Computed values

At the PBEsol ΔSCF on r²SCAN+rVV10 geometries level, a C atom (in C8H13Pt; bonded to H, 2 C and Pt) of reacted Pt(MeCp)Me3 (split into C8H13Pt (on W) and CH3 (on W)) on clean W(110) surface (surface coverage 0.88 nm⁻²) (remark: its lab check passed, but had no case like this; other products may be lower) shows a core-level C 1s binding energy (from the Fermi level, calibrated to one measured line) of 284.47 eV.

At the HSE06-D3//r²SCAN+rVV10 level, Pt(MeCp)Me3 adsorbed on fluorinated monoclinic HfO2(-111), with 18.3 F per nm² (coverage 0.76 per nm², intact) (remark: not checked against measurements; the surface is metastable, as it has a lower form; a bond of the surface opens) shows an adsorption energy (negative if bound) of -0.94 eV.

At the CCSD(T)//ωB97X-D3(BJ) level, electron-impact ion-pair formation of Zr⁺ and H⁻ from gas-phase ZrH (remark: not checked against measurements; a ground state's spin is unsure; an atom's spin-orbit lowering may be too small) shows a thermochemical threshold energy at 0 K of 8.26 eV.

According to rev-vdW-DF2, InCl₃ on a (2×2)-O overlayer at hcp hollows on Ru(0001), θ_O = 1/4 ML (undissociated, 0.99 molecules/nm²) (remark: partly dissociated, with a bond stretched by over 18%; at best metastable, as a reacted form is lower in r2SCAN+rVV10) has a shortest bond from adsorbate In to surface Ru of 2.72 Å.

At the ωB97X-D3(BJ) level, gaseous Ti(OMe)3(SMe) (name: (methanethiolato)trimethoxotitanium) shows a zero-point energy of 4.498 eV.

At the r2SCAN meta-GGA level, an O atom (bonded to 2 In, 1 Ga and 1 Zn; 3.87 Å from the defect) at interstitial H (charge -1; as H on metal; nearest metals Ga at 1.6 Å, Ga at 2.1 Å, Zn at 2.9 Å, Ga at 3.2 Å and Ga at 3.2 Å) in amorphous indium gallium zinc oxide with an atomic ratio of In:Ga:Zn = 2:1:2 (remark: not checked against measurements; a learned potential made the glass; usually not the lowest form at this charge; without the cell's charged background, about 0.2 eV higher per unit of positive charge; with the core hole its sign may differ) shows an initial-state O 1s binding-energy shift (relative to its element's mean in the defect-free film) of 0.38 eV and an initial-state O 1s binding-energy shift (relative to the same atom without the defect) of -0.02 eV.

According to r²SCAN + defect scattering theory, a vacancy on the nickel sublattice in Al₃Ni₂ (P3̄m1, no. 164) (remark: not checked against measurements) has a residual resistivity in the dilute limit (averaged over directions) of 11.3 μΩ cm per at.%, a residual resistivity in the dilute limit (along a) of 9.05 μΩ cm per at.% and a residual resistivity in the dilute limit (along c) of 15.8 μΩ cm per at.%.

At the ωB97M-V//ωB97X-D3(BJ) level, the gas-phase dissociative ionization e⁻ + Ga(allyl)Me → GaMe + allyl⁺ + 2 e⁻ (remark: not checked against measurements) shows a thermochemical threshold energy at 0 K of 8.74 eV.

At the ωB97M-V//ωB97X-D3(BJ) level, gaseous OsI2⁻ (anion of: osmium diiodide) shows a ground-state spin multiplicity of 4.

According to ωB97X-D3(BJ), the gas-phase ligand exchange Mo(CH2CHCH2)Cp(CO)2 + Zn(C2H5)2 → Mo(C2H5)Cp(CO)2 + Zn(CH2CHCH2)(C2H5) has a Mo-C distance (reacting bond in the first reactant) of 2.20 Å, a Mo-C Mayer bond order (reacting bond in the first reactant) of 1.98, a Hirshfeld charge on the Mo in the first reactant of 0.38 e, a Zn-C distance (reacting bond in the second reactant) of 1.96 Å, a Zn-C Mayer bond order (reacting bond in the second reactant) of 0.97 and a Hirshfeld charge on the Zn in the second reactant of 0.48 e.

At the DFT (PBEsol) level, the perovskite polymorph of PbTiO₃ (coherent (001) layer, biaxial misfit strain u_m = -1%, Cm phase, pseudo-cubic axes ordered a ≤ b) (remark: not checked against measurements; functionals give different space groups) shows a mean polar displacement of Ti along a of 0.127 Å, a mean polar displacement of Ti along b of 0.127 Å and a mean polar displacement of Ti along c of 0.168 Å.

According to LAK on r²SCAN geometries, an In atom (bonded to 5 O; 3.44 Å from the defect) at an O vacancy holding one H (charge +1; as H on metal; the missing O was bonded to 3 In; nearest metals In at 2.1 Å, In at 2.3 Å, In at 2.5 Å, In at 3.1 Å and In at 3.2 Å) in amorphous In-Zn oxide (In:Zn = 5:1) (remark: such values missed their lab check, which had only other elements; a learned potential made the glass) has a quadrupole coupling C_Q of ¹¹⁵In of -237 MHz.

At the PBEsol on rescaled r²SCAN geometries level, an isolated 1.75 nm thick (0001) slab of MoP (P6̄m2, no. 187) (11 atomic layers, Mo-terminated on both sides, ordered F adlayer of 5.5 atoms/nm² on the top surface) shows a density of states at the Fermi level (per atom of the conductor) of 0.565 states/(eV atom).

According to HSE06 on r²SCAN geometries, an In atom (neighbours O at 2.10, 2.14, 2.20, 2.28, 2.29 and 2.32 Å; nearest metal Zn at 3.01 Å; 3.93 Å from the defect) at an O vacancy (charge +1; the missing O was bonded to 1 In, 1 Ga and 2 Zn; nearest metals Ga at 1.9 Å, Zn at 2.3 Å, In at 2.4 Å, Zn at 2.4 Å and In at 3.6 Å) in amorphous form of InGaZnO₄ (remark: a learned potential made the glass; it may ionize in a larger cell; this form is never the stable one in HSE06) has a net s spin on the atom (in its PAW sphere) of 0.003 electrons, a net p spin on the atom (in its PAW sphere) of 0.001 electrons and a net d spin on the atom (in its PAW sphere) of 0.000 electrons.

At the rev-vdW-DF2 level, the band of the symmetric C-H stretch of CH3 bonded to N (2 modes per cell) at the reacting site after the step O-H* + Mo(NtBu)2(NMe2)2 → O-Mo(NtBu)2(NMe2)* + HNMe2 on low-cristobalite SiO₂(101) (single-silanol coverage: 4.9 nm⁻²) (lateral cell size 1.6 nm²) (remark: the product may have lower forms) shows a mean length of the stretching bonds of 1.108 Å.

At the r²SCAN+rVV10//rev-vdW-DF2 level, the reaction CH2NH* → CH2* + NH* on Si-terminated TiSi(210) (axes b < c < a) (remark: not checked against measurements) shows a reaction energy (each species adsorbed separately) of -1.16 eV.

According to r²SCAN+rVV10, a complex of added H and an O dangling bond (two Hf nearest neighbors) in the vicinity of the a-HfO₂/single-layer WSe₂ interface (1.6 angstroms inside the HfO₂ (amorphous) from interface 1) (remark: one site in one model; shallow levels aren't counted; a lower structure may be missing) has a stable charge across the gap of monolayer WSe2 of 0.00 e.

According to ωB97M-V/SMD//B3LYP-D4, the intermediate in the aqueous cleavage of the Si-H bond of Si(GeH3)2(SiH3)-H (a cluster model of SiGe) by water (3 further explicit waters, in pure water, associative path; at this point: adduct) has a Si-H Wiberg bond order (bond to the leaving group) of 0.90, an intrinsic atomic orbital charge on the central Si of 0.48 e, an intrinsic atomic orbital charge on the leaving H of -0.15 e and a Si-O Wiberg bond order (new bond) of 0.42.

According to DFT-LDA, wurtzite Al0.75Sc0.25N with Zr on 6.25% of the cation sites and compensating vacancies on 2.08% of the cation sites (stress-free, one quasi-random Al32Sc12Zr3N48 cell, uniform polarization reversal through the layered hexagonal structure) (remark: the same calculation in r2SCAN+rVV10 missed its lab check; real films switch at far lower fields) has an intrinsic coercive field from the path's steepest slope (forward) of 9.1 MV/cm and an intrinsic coercive field from the path's steepest slope (backward) of 8.2 MV/cm.

According to r²SCAN-D4/SMD//B3LYP-D4, Si–H bond cleavage in Si(OH)₃-H by HF in aqueous solution (with 3 extra explicit water molecules and 1 M etchant, via an associative route other than the lowest route identified) (remark: this method missed its lab check) has a Gibbs energy barrier at 25 °C (largest rise from the reactants or any minimum reached first) of 56.4 kJ/mol.

According to B2GP-PLYP-D3(BJ)//ωB97X-D3(BJ), dissociative electron attachment to gas-phase InHFCl yielding Cl⁻ and InHF (remark: not checked against measurements) has a thermochemical threshold energy at 0 K of 0.34 eV.

At the DD-PBE0 level, one N atom replacing one O atom in amorphous In-Ga-Zn oxide (In:Ga:Zn atomic ratio 1:1:4) (O site originally coordinated by two Ga (1.85, 1.85 Å) and one Zn (1.92 Å), Fermi level at the CBM, referenced to ½N₂ and ½O₂) (remark: a learned potential made the glass; not checked against measurements, and a related check on crystals missed; one site in one model) shows a formation energy (charge +1) of 5.93 eV and a formation energy (charge -1) of 3.31 eV.

According to r²SCAN+rVV10//rev-vdW-DF2, the reaction chain-C6* → 2 CCC* on Si-terminated tetragonal WSi2(112) (chain-C6: a chain of bare carbon atoms) (remark: the same calculation in rev-vdW-DF2 missed its lab check) has an activation barrier from the adsorbed reactant of 2.71 eV.

According to ωB97M-V//PBE0-D3(BJ), the gas-phase reaction BiMe2(CF3) → BiMe2 + CF3 (remark: not checked against measurements) has a bond dissociation enthalpy at 298 K of 227.5 kJ/mol, a Gibbs energy of reaction at 298 K and 1 bar of 176 kJ/mol, a Gibbs energy of reaction at 500 K and 1 bar of 141 kJ/mol and a Gibbs energy of reaction at 700 K and 1 bar of 106 kJ/mol.